Calculated properties

[DFT (PBEsol)] CdMnSe₂ in C2/m, no. 12, neutral Cd antisite on the Mn site, 32-atom host supercell: mean outward shift of the defect site's first shell of neighbours = 0.093 Å, largest shift of a host atom = 0.097 Å
[DFT (PBEsol)] In₃Ga₂AlAs₆ in P3m1, no. 156, neutral In monovacancy (site 3 of 3), 36-atom host supercell: mean outward shift of the defect site's first shell of neighbours = -0.409 Å, largest shift of a host atom = 0.466 Å
[DFT (PBEsol)] hafnium dioxide in Pca2₁, no. 29, neutral Hf monovacancy, 24-atom host supercell: mean outward shift of the defect site's first shell of neighbours = 0.230 Å, largest shift of a host atom = 0.863 Å
[DFT (PBE)] ordered In₀.₅Al₀.₅P in P3m1, no. 156, neutral In monovacancy (site 1 of 2), 32-atom host supercell: mean outward shift of the defect site's first shell of neighbours = -0.185 Å, largest shift of a host atom = 0.291 Å
[DFT (PBE)] ordered Hf₀.₅Zr₀.₅O₂ in P4̄m2, no. 115, neutral Zr antisite on the Hf site, 24-atom host supercell: mean outward shift of the defect site's first shell of neighbours = 0.018 Å, largest shift of a host atom = 0.018 Å
[DFT (PBEsol)] GeSi₂N₄ in P2₁/m, no. 11, neutral Si monovacancy (site 1 of 2), 28-atom host supercell: mean outward shift of the defect site's first shell of neighbours = 0.093 Å, largest shift of a host atom = 0.149 Å
[DFT (LDA)] ordered Si₂.₂₅Ge₀.₇₅N₄ in P1, no. 1, neutral N monovacancy (site 8 of 16), 28-atom host supercell: mean outward shift of the defect site's first shell of neighbours = -0.094 Å, largest shift of a host atom = 0.275 Å
[DFT (PBEsol)] RuPdZnPb in P4mm, no. 99, neutral Pd antisite on the Zn site, 32-atom host supercell: mean outward shift of the defect site's first shell of neighbours = 0.018 Å, largest shift of a host atom = 0.165 Å
[DFT (PBEsol)] TaNbC in P3m1, no. 156, neutral Ta monovacancy, 27-atom host supercell: mean outward shift of the defect site's first shell of neighbours = 0.078 Å, largest shift of a host atom = 0.078 Å
[DFT (PBE)] Cd₃MgZn₂S₄Se₂ in P3m1, no. 156, neutral Zn monovacancy (next to 4 S), 36-atom host supercell: mean outward shift of the defect site's first shell of neighbours = 0.216 Å, largest shift of a host atom = 0.354 Å
[DFT (PBE)] ordered Hf₀.₇₅Zr₀.₂₅O₂ in P2/m, no. 10, neutral Hf monovacancy (site 2 of 2), 24-atom host supercell (remark: doubtful: the cell, or its vacuum, may be too small for this result): mean outward shift of the defect site's first shell of neighbours = 0.206 Å, largest shift of a host atom = 0.494 Å
[DFT (r2SCAN)] WIrO₄ in I4₁md, no. 109, neutral Ir antisite on the W site, 24-atom host supercell: mean outward shift of the defect site's first shell of neighbours = 0.053 Å, largest shift of a host atom = 0.086 Å
[DFT (r2SCAN)] indium(III) arsenide, neutral In monovacancy, 32-atom host supercell: mean outward shift of the defect site's first shell of neighbours = -0.214 Å, largest shift of a host atom = 0.214 Å
[DFT (PBE)] C54 titanium disilicide, neutral Ti monovacancy, biaxial ε_∥ = +2.4% on (001), 36 atoms/cell: mean outward shift of the defect site's first shell of neighbours = -0.036 Å, largest shift of a host atom = 0.145 Å
[DFT (PBEsol)] Ba4Ta2O9 in P63/m, neutral Ba vacancy (site 1 of 3), 30-atom cell: mean outward shift of the defect site's first shell of neighbours = 0.101 Å, largest shift of a host atom = 0.227 Å
[DFT (r2SCAN)] Sr₂SnS₄ in Ama2, no. 40, neutral Sr monovacancy (7-fold site), 28-atom host supercell: mean outward shift of the defect site's first shell of neighbours = 0.022 Å, largest shift of a host atom = 1.560 Å